* scheelite-type BaMoO$_4$, substitutional Cd impurity at the Mo site, on 1 of 4 sublattice sites: optB88-vdW+U net spin magnetisation per cell 4 μB, maximum spin magnetic moment on a single atom 0.707 μB
* tetragonal Ga$_4$NP$_2$As in No. 115, neutral Ga on the As site, 32 atoms per supercell: PBEsol+D3 (remark: doubtful: the moment doesn't fit the electron count, so bands are partly filled on this k-mesh) net spin magnetisation per cell 0.664 μB, maximum spin magnetic moment on a single atom 0.072 μB
* alpha-PbO2 in Pbcn, Lu substituting for Pb, 1 in 16: vdW-DF-cx (remark: doubtful: differences from other cells or methods may come from unequal k-meshes, smearings or other settings) net spin magnetisation per cell 0.173 μB, maximum spin magnetic moment on a single atom 0.035 μB
* orthorhombic ordered Rb$_{0.5}$K$_{0.5}$C in No. 62, substitutional Ba impurity at the Rb site, on 1 of 8 sublattice sites: r2SCAN+rVV10 net spin magnetisation per cell 1 μB, maximum spin magnetic moment on a single atom 0.136 μB
* orthorhombic ordered Ga$_{0.75}$Al$_{0.25}$Sb in No. 20, neutral Ga on the Sb site (next to 2 Al and 2 Ga), 32 atoms per supercell: DFT (PBEsol) (remark: doubtful: the moment doesn't fit the electron count, so bands are partly filled on this k-mesh) net spin magnetisation per cell 0.550 μB, maximum spin magnetic moment on a single atom 0.049 μB
* trigonal MgTiF$_6$ in No. 163, substitutional Bi impurity at the Ti site, on 1 of 6 sublattice sites: vdW-DF-cx net spin magnetisation per cell 1 μB, maximum spin magnetic moment on a single atom 0.224 μB
* Ti2Pt9Pd in P4/mmm, Co substituting for Pt (site 3 of 4), 1 in 18: DFT-LDA (remark: doubtful) net spin magnetisation per cell 1.411 μB
* tetragonal KBrF$_4$ in No. 140, substitutional Se impurity at the F site, on 1 of 16 sublattice sites: r2SCAN+rVV10 net spin magnetisation per cell 1 μB, maximum spin magnetic moment on a single atom 0.520 μB
* Sr6PdNi in P-31c, Li substituting for Pd, 1 in 4: DFT (PBEsol) (remark: doubtful: the moment doesn't fit the electron count, so bands are partly filled on this k-mesh) net spin magnetisation per cell 1.629 μB, maximum spin magnetic moment on a single atom 0.126 μB
* rhombohedral BiFeO3 in R3c, Se substituting for Fe, 1 in 8: r2SCAN+rVV10 net spin magnetisation per cell 5.904 μB, maximum spin magnetic moment on a single atom 3.903 μB
* monoclinic ZnTiNb$_2$O$_8$ in No. 3, neutral O vacancy (site 2 of 4), 24 atoms per supercell: PBEsol+SOC net spin magnetisation per cell 1.995 μB, maximum spin magnetic moment on a single atom 0.563 μB, maximum absolute local orbital moment 0.027 μB
* rhombohedral Sc$_3$In$_2$Ga$_2$N$_7$ in No. 160, substitutional Si impurity at the N site (site 3 of 7), 14.3% Si doping: DFT-LDA (remark: doubtful) net spin magnetisation per cell 0.000 μB, maximum spin magnetic moment on a single atom 0.000 μB
* RbMgBO3 in P213, neutral Rb vacancy, 24-atom cell: vdW-DF net spin magnetisation per cell 1 μB, maximum spin magnetic moment on a single atom 0.106 μB
* trigonal Na3InCl6 in P-31c, S substituting for Cl, 1 in 24: vdW-DF2 net spin magnetisation per cell 1 μB, maximum spin magnetic moment on a single atom 0.526 μB
* cinnabar HgTe, substitutional Mn impurity at the Hg site, on 1 of 12 sublattice sites: LDA+U net spin magnetisation per cell 5.001 μB, maximum spin magnetic moment on a single atom 4.510 μB
* orthorhombic K$_2$CuVS$_4$ in No. 70, substitutional As impurity at the S site, on 1 of 16 sublattice sites: DFT (PBEsol) net spin magnetisation per cell 1 μB, maximum spin magnetic moment on a single atom 0.251 μB
* tetragonal Ba$_2$RuN$_2$ in No. 139, neutral N vacancy, 25 atoms per supercell: r2SCAN meta-GGA net spin magnetisation per cell 3 μB
* orthorhombic LaTaO$_4$ in No. 36, substitutional Pt impurity at the Ta site, on 1 of 4 sublattice sites: optB88-vdW net spin magnetisation per cell 1 μB, maximum spin magnetic moment on a single atom 0.396 μB
* tetragonal Sr$_3$TiO$_5$ in No. 140, substitutional Na impurity at the Sr site (10-fold site), on 1 of 12 sublattice sites: r2SCAN+D3(BJ)-ATM net spin magnetisation per cell 1 μB, maximum spin magnetic moment on a single atom 0.248 μB
* monoclinic AgMnO$_2$ in No. 12, neutral O vacancy, 36 atoms per supercell: r2SCAN+rVV10 (remark: not the ground state) net spin magnetisation per cell 36 μB, maximum spin magnetic moment on a single atom 3.513 μB
* trigonal ordered AlAs$_{0.25}$Sb$_{0.75}$ in No. 156, neutral Sb vacancy (site 2 of 3), 72 atoms per supercell: DFT-LDA (remark: doubtful: the moment doesn't fit the electron count, so bands are partly filled on this k-mesh) net spin magnetisation per cell 0.672 μB, maximum spin magnetic moment on a single atom 0.032 μB
* trigonal PbPoMnO$_6$ in No. 149, neutral native O interstitial, 27 atoms per supercell: PBEsol+U net spin magnetisation per cell 11 μB, maximum spin magnetic moment on a single atom 2.955 μB
* Ba2OsBiO6 in R-3, Cl substituting for O, 1 in 18: r2SCAN meta-GGA (remark: not the ground state) net spin magnetisation per cell 8 μB, maximum spin magnetic moment on a single atom 1.587 μB
* cubic KTaO$_3$, substitutional Al impurity at the Ta site, on 1 of 8 sublattice sites: DFT-LDA (remark: doubtful: the moment doesn't fit the electron count, so bands are partly filled on this k-mesh) net spin magnetisation per cell 1.333 μB, maximum spin magnetic moment on a single atom 0.138 μB